DFT results

With mBEEF, we obtain for S on the Se site (S_Se) (next to 1 Cu and 2 In) in AlIn4CuSe8 (space group P-42m) (1 out of 16) (remark: doubtful: it includes the strain energy of another functional's geometry) a substitution energy of -0.11 eV. With r2SCAN, we obtain for Rb4SbAsSn2H2 (space group Pm) a formation energy of -0.42 eV per atom. With HSE06, we obtain for AlZn3Ca2(10-10) surface (space group P6_3/mmc) (9.6 Å thin film) (remark: doubtful: it includes the strain energy of another functional's geometry) a surface energy of 0.75 J/m². Calculations on CuSr2Ba (space group R3m) with PBEsol yield a density of states within about 0.4 eV of the Fermi level of 1.055 states/eV per atom.